Computed values

r2SCAN+rVV10 gives a slab model of the orthorhombic Pbcn Hf0.5Zr0.5O2 (111) surface (free-standing, 5 cation layers) (indexed on a 4.9 × 5.7 × 5.2 Å cell, Hf and Zr in alternate planes, with 1 HF taken up on each face per 48 Å² cell) (remark: not checked against measurements; it may have no barrier to the lower form; only metastable) a diagonal component of the surface stress tensor along the 7.18 Å cell edge (tension positive) of 1.34 N/m, a tension-positive surface stress at right angles to the cell's 7.18 Å side of 1.51 N/m and a magnitude of the shear component of the surface stress along the 7.18 Å axis of 0.62 N/m.